Simulation summary

Task: estimate the r2SCAN+rVV10 shifted to the HSE06 gap result for thallium lead indium chloride (TlPbInCl6) (space group P312).
Answer: zero-frequency electronic refractive index 1.89, electronic part of the relative permittivity (εel) 3.57, index of refraction n for 589 nm light 1.94, birefringence in the long-wavelength limit 0.041, birefringence at 589 nm 0.045 and Vd 23

Task: estimate the r2SCAN+U shifted to the HSE06 gap result for potassium strontium iron oxide (K2SrFeO4) (space group I-4).
Answer: zero-frequency electronic refractive index 1.83, electronic part of the relative permittivity (εel) 3.36, index of refraction n for 589 nm light 1.91, birefringence in the long-wavelength limit 0.210, birefringence at 589 nm 0.263 and Vd 12

Task: estimate the r2SCAN+rVV10 shifted to the HSE06 gap result for LiHI3 (space group P-1).
Answer: zero-frequency electronic refractive index 2.19, electronic part of the relative permittivity (εel) 4.78, index of refraction n for 589 nm light 2.41, birefringence in the long-wavelength limit 0.760, birefringence at 589 nm 1.170 and lowest photon energy with direct absorption coefficient α_dir ≥ 1 μm⁻¹ 2.75 eV

Q: What does r2SCAN+U shifted to the HSE06 gap give for cesium lithium cerium chloride (CsLiCeCl5) (space group C2/c)?
A: The zero-frequency electronic refractive index is 1.54, the electronic part of the relative permittivity (εel) is 2.38, the index of refraction n for 589 nm light is 1.56, the birefringence in the long-wavelength limit is 0.022, the birefringence at 589 nm is 0.023 and the Vd is 59.

Q: What does r2SCAN+rVV10 shifted to the HSE06 gap give for sodium beryllium chloride (Na4BeCl6) (space group Cc)?
A: The zero-frequency electronic refractive index is 1.55, the electronic part of the relative permittivity (εel) is 2.42, the index of refraction n for 589 nm light is 1.57, the birefringence in the long-wavelength limit is 0.002, the birefringence at 589 nm is 0.002 and the Vd is 50.

Task: estimate the r2SCAN+rVV10 shifted to the HSE06 gap result for C14H17N5 (space group P-1).
Answer: zero-frequency electronic refractive index 1.83, electronic part of the relative permittivity (εel) 3.35, index of refraction n for 589 nm light 1.90, birefringence in the long-wavelength limit 0.503, birefringence at 589 nm 0.607 and Vd 15

Task: estimate the r2SCAN shifted to the HSE06 gap result for Rb3Mn2H9 (space group R-3c).
Answer: zero-frequency electronic refractive index 1.86, electronic part of the relative permittivity (εel) 3.47, index of refraction n for 589 nm light 2.05, birefringence in the long-wavelength limit 0.312, birefringence at 589 nm 0.615 and lowest photon energy with direct absorption coefficient α_dir ≥ 1 μm⁻¹ 2.53 eV

Task: estimate the r2SCAN shifted to the HSE06 gap result for sodium thallium oxide (Na5TlO4) (space group Pbca).
Answer: zero-frequency electronic refractive index 1.82, electronic part of the relative permittivity (εel) 3.30, index of refraction n for 589 nm light 1.96, birefringence in the long-wavelength limit 0.035, birefringence at 589 nm 0.030 and lowest photon energy with direct absorption coefficient α_dir ≥ 1 μm⁻¹ 2.56 eV

Task: estimate the r2SCAN shifted to the HSE06 gap result for rubidium yttrium tantalum oxide (Rb3YTa2O8) (space group P-3m1).
Answer: zero-frequency electronic refractive index 1.75, electronic part of the relative permittivity (εel) 3.06, index of refraction n for 589 nm light 1.77, birefringence in the long-wavelength limit 0.052, birefringence at 589 nm 0.055 and Vd 45

Task: estimate the r2SCAN shifted to the HSE06 gap result for lithium niobium oxide (Li5Nb6O18) (space group P1).
Answer: zero-frequency electronic refractive index 2.19, electronic part of the relative permittivity (εel) 4.81, index of refraction n for 589 nm light 2.32, birefringence in the long-wavelength limit 0.091, birefringence at 589 nm 0.148 and lowest photon energy with direct absorption coefficient α_dir ≥ 1 μm⁻¹ 2.40 eV

Task: estimate the r2SCAN shifted to the HSE06 gap result for infinite-layer CaCuO2.
Answer: zero-frequency electronic refractive index 2.46, electronic part of the relative permittivity (εel) 6.07, index of refraction n for 589 nm light 2.75, birefringence in the long-wavelength limit 0.755, birefringence at 589 nm 1.081 and lowest photon energy with direct absorption coefficient α_dir ≥ 1 μm⁻¹ 3.23 eV

Q: What does r2SCAN+rVV10 shifted to the HSE06 gap give for C8H10CdClN5O2S2 (space group P2_1)?
A: The zero-frequency electronic refractive index is 1.85, the electronic part of the relative permittivity (εel) is 3.44, the index of refraction n for 589 nm light is 1.91, the birefringence in the long-wavelength limit is 0.157, the birefringence at 589 nm is 0.191 and the Vd is 18.